First-principles data

| formula | symmetry | case | theory | remark | IP [eV] | experiment |
|---|---|---|---|---|---|---|
| Se2SnZn | R3m, rhombohedral | 2D sheet, 3L | PBE+D3 | doubtful | 6.2 | - |
| AsClLuTl | R3m, rhombohedral | 2D sheet, 2L | r2SCAN | doubtful | 5.1 | - |
| Pt4O4SeS3 | P3m1 | sheet, 1 layer | rVV10 | doubtful | 5.5 | - |
| GaInS2 | R3m, rhombohedral | 2D sheet, 4L | HSE06@PBE | doubtful | 5.6 | - |
| C2HfZr | R-3m, rhombohedral | (10-10)-oriented surface, 3.8 Å thick | r2SCAN | - | 3.7 | - |
| BiI3-type vanadium(III) bromide | - | 2D sheet, 1-layer-thick film | HSE06 | - | 7.5 | - |
| Ge4SSe2Te | - | 2D sheet | PBEsol | doubtful | 4.2 | - |
| GeSi2 | C2/m, monoclinic | (100)-oriented surface, d_slab = 17.5 Å, hydrogen termination | LDA | - | 4.6 | - |
| 4H-gallium selenide | - | 2D sheet, 3L | LDA | - | 5.3 | GaSe (phase not stated): ionisation energy 5.4 eV |
| Ge2Sn | P3m1, trigonal | (11-20)-oriented surface, d_slab = 8.5 Å, hydrogen termination | PBE | - | 4.5 | - |
| As2Ga3P | Imm2, orthorhombic | (010)-oriented surface, 17.8 Å thick | RPBE+D3 | - | 4.9 | - |
| rhombohedral molybdenum diselenide | - | 2D sheet, 1-layer-thick film | HSE06@PBE | doubtful: the step to a band edge, which was taken from another method's bands, may not hold here | 5.5 | - |